Calculated properties

MgTh₈S₁₇ (magnesium thorium sulfide) in C2/m by r2SCAN -> mean Bader charge on magnesium atoms 1.70 e, mean Bader charge on thorium atoms 2.40 e, mean Bader charge on sulfur atoms -1.23 e
Ca₄Ag₃Si (calcium silver silicide) in R3̄m by r2SCAN -> mean Bader charge on calcium atoms 1.34 e, mean Bader charge on silver atoms -1.15 e, mean Bader charge on silicon atoms -1.94 e
La5Cu19P12 in P-62m by r2SCAN -> mean Bader charge on lanthanum atoms 1.59 e, mean Bader charge on copper atoms 0.21 e, mean Bader charge on phosphorus atoms -0.99 e
Rb3TaCl7 in P4/mbm by r2SCAN+rVV10 -> mean Bader charge on rubidium atoms 0.89 e, mean Bader charge on tantalum atoms 2.30 e, mean Bader charge on chlorine atoms -0.71 e
intermetallic Sc₄RuIr₂ in R3̄m by r2SCAN -> mean Bader charge on scandium atoms 1.52 e, mean Bader charge on ruthenium atoms -1.25 e, mean Bader charge on iridium atoms -2.42 e
intermetallic Sr₃Pd₂Cu in Pnma by r2SCAN -> mean Bader charge on strontium atoms 1.26 e, mean Bader charge on palladium atoms -1.59 e, mean Bader charge on copper atoms -0.60 e
MgPt₇Sb₂ (magnesium platinum antimonide) in I4/mmm by r2SCAN -> mean Bader charge on magnesium atoms 1.67 e, mean Bader charge on platinum atoms -0.52 e, mean Bader charge on antimony atoms 0.97 e
Y₄PdGe₈ (yttrium palladium germanide) in Pmm2 by r2SCAN -> mean Bader charge on yttrium atoms 1.67 e, mean Bader charge on palladium atoms -0.98 e, mean Bader charge on germanium atoms -0.71 e
HfCs₂I₄Br₂ in C2/m by r2SCAN+rVV10 -> mean Bader charge on cesium atoms 0.84 e, mean Bader charge on hafnium atoms 2.18 e, mean Bader charge on iodine atoms -0.63 e, mean Bader charge on bromine atoms -0.67 e
RbK₂NpCl₆ (rubidium potassium neptunium chloride) in P2₁/c by r2SCAN+U -> mean Bader charge on rubidium atoms 0.87 e, mean Bader charge on potassium atoms 0.88 e, mean Bader charge on neptunium atoms 2.11 e, mean Bader charge on chlorine atoms -0.79 e
Na2CoGeO4 in Pmn21 by r2SCAN+U -> mean Bader charge on sodium atoms 0.87 e, mean Bader charge on cobalt atoms 1.33 e, mean Bader charge on germanium atoms 2.41 e, mean Bader charge on oxygen atoms -1.37 e
TlHg₅Br₁₁ (thallium mercury bromide) in C2/m by r2SCAN+rVV10 -> mean Bader charge on thallium atoms 0.75 e, mean Bader charge on mercury atoms 0.71 e, mean Bader charge on bromine atoms -0.39 e
CaZrCl₆ (calcium zirconium chloride) in C2/m by r2SCAN+rVV10 -> mean Bader charge on calcium atoms 1.61 e, mean Bader charge on zirconium atoms 2.47 e, mean Bader charge on chlorine atoms -0.68 e
K2C2O4 in Pbam by r2SCAN -> mean Bader charge on potassium atoms 0.88 e, mean Bader charge on carbon atoms 1.72 e, mean Bader charge on oxygen atoms -1.30 e
Co3Ge7 in Im-3m by r2SCAN -> mean Bader charge on cobalt atoms -0.35 e, mean Bader charge on germanium atoms 0.15 e
perovskite RhPrO₃ by r2SCAN -> mean Bader charge on praseodymium atoms 2.23 e, mean Bader charge on rhodium atoms 1.31 e, mean Bader charge on oxygen atoms -1.18 e
intermetallic TaVPt₆ in P4/mmm by r2SCAN -> mean Bader charge on tantalum atoms 1.87 e, mean Bader charge on vanadium atoms 1.37 e, mean Bader charge on platinum atoms -0.54 e
intermetallic UPt in Cmcm by r2SCAN -> mean Bader charge on uranium atoms 1.54 e, mean Bader charge on platinum atoms -1.54 e
Nd₂GeO₅ in P2₁/c by r2SCAN -> mean Bader charge on neodymium atoms 2.25 e, mean Bader charge on germanium atoms 2.42 e, mean Bader charge on oxygen atoms -1.38 e
KCa7Si3O12F3 in P31c by r2SCAN -> mean Bader charge on potassium atoms 0.84 e, mean Bader charge on calcium atoms 1.63 e, mean Bader charge on silicon atoms 3.29 e, mean Bader charge on oxygen atoms -1.63 e, mean Bader charge on fluorine atoms -0.85 e
PbHfGeO5 in C2/c by r2SCAN -> mean Bader charge on lead atoms 1.47 e, mean Bader charge on hafnium atoms 2.76 e, mean Bader charge on germanium atoms 2.47 e, mean Bader charge on oxygen atoms -1.34 e
intermetallic Y₂Cu₃AuAl₄ in P4̄m2 by r2SCAN -> mean Bader charge on yttrium atoms 1.70 e, mean Bader charge on copper atoms -1.97 e, mean Bader charge on gold atoms -2.32 e, mean Bader charge on aluminum atoms 1.21 e
CaSn₅Cl₁₂ (calcium tin chloride) in C2/m by r2SCAN+rVV10 -> mean Bader charge on calcium atoms 1.60 e, mean Bader charge on tin atoms 1.35 e, mean Bader charge on chlorine atoms -0.69 e
CePd2Ga2 in P4/nmm by r2SCAN -> mean Bader charge on cerium atoms 1.59 e, mean Bader charge on palladium atoms -0.95 e, mean Bader charge on gallium atoms 0.15 e
intermetallic Ca₄Au₃Sn in R3̄m by r2SCAN -> mean Bader charge on calcium atoms 1.38 e, mean Bader charge on gold atoms -1.36 e, mean Bader charge on tin atoms -1.44 e
intermetallic YMo₂Fe₁₀ in Immm by r2SCAN -> mean Bader charge on yttrium atoms 1.67 e, mean Bader charge on molybdenum atoms 0.19 e, mean Bader charge on iron atoms -0.20 e
C₁₇H₁₄FeO₃ in P1̄ by r2SCAN+rVV10 -> mean Bader charge on iron atoms 0.84 e, mean Bader charge on hydrogen atoms 0.04 e, mean Bader charge on carbon atoms 0.13 e, mean Bader charge on oxygen atoms -1.22 e
Ba₂Ti₃Ta₄O₁₈ (barium titanium tantalum oxide) in P2₁/c by r2SCAN -> mean Bader charge on barium atoms 1.69 e, mean Bader charge on titanium atoms 2.35 e, mean Bader charge on tantalum atoms 3.01 e, mean Bader charge on oxygen atoms -1.25 e
Na₃La₂CeTe₆ (sodium lanthanum cerium telluride) in C2/m by r2SCAN+rVV10 -> mean Bader charge on sodium atoms 0.86 e, mean Bader charge on lanthanum atoms 1.75 e, mean Bader charge on cerium atoms 1.71 e, mean Bader charge on tellurium atoms -1.30 e
BaLa₄Sb₅ (barium lanthanum antimonide) in Immm by r2SCAN+rVV10 -> mean Bader charge on barium atoms 1.26 e, mean Bader charge on lanthanum atoms 1.60 e, mean Bader charge on antimony atoms -1.53 e
Mg₂Ag₇ZnSb₂ (magnesium silver zinc antimonide) in Cmmm by r2SCAN -> mean Bader charge on magnesium atoms 1.59 e, mean Bader charge on silver atoms -0.24 e, mean Bader charge on zinc atoms 0.36 e, mean Bader charge on antimony atoms -0.92 e
YbFe2 in P63/mmc by r2SCAN -> mean Bader charge on ytterbium atoms 1.17 e, mean Bader charge on iron atoms -0.59 e